Computed values

Ge4SSeTe2 (Cm), (010) surface, 8.0 Å film | DFT-PBEsol | E_vac − E_VBM: 4.71 eV
Li3Sb (Fm-3m), (110) surface, 9.3 Å film | optB88-vdW | E_vac − E_VBM: 3.98 eV; vs measured: Li3Sb (α, Na3As type, P63/mmc): ionisation energy 3.9 eV (photoemissive threshold)
SnSi5 (P3m1), (11-20) surface, 6.0 Å film, hydrogen-capped | DFT-PBE | E_vac − E_VBM: 4.86 eV
Mg3SSeTe (P3m1), (11-20) surface, 4.2 Å film | HSE06@PBE | E_vac − E_VBM: 6.69 eV
ordered WSe1.5Te0.5 (#31), freestanding sheet, 2-layer | DFT (LDA) (remark: doubtful) | E_vac − E_VBM: 4.69 eV
LiAgCl2 (P4/mmm), (110) surface, 10.7 Å film | HSE06@PBE | E_vac − E_VBM: 6.20 eV
CaH2O2 (P-3m1), sheet, 3 layers | PBEsol+D3(BJ) | E_vac − E_VBM: 4.73 eV
GeSi2N4 (#11), (010)-oriented surface, 7.5-Å-thick slab | DFT (LDA) | E_vac − E_VBM: 6.00 eV
MnSb2F12 (P-1), sheet, 1 layer | LAK | E_vac − E_VBM: 8.53 eV
Bi2Te3 (#166), freestanding sheet, 3-layer | vdW-DF-C09 | E_vac − E_VBM: 4.94 eV; vs measured: Bi2Te3 (R-3m): ionisation energy 5.3 eV (photoemission threshold)
HfVO4 (Pc), (010) surface, 9.9 Å film | PW91 | E_vac − E_VBM: 4.58 eV
α-PbF2 (#62), (010)-oriented surface, 7.7-Å-thick slab | DFT-PBEsol | E_vac − E_VBM: 6.61 eV